DFT results

formula	space group	method	formation energy from the elements [eV atom⁻¹]
U$_5$O$_4$S$_5$	I4/mmm	PBEsol	-2.20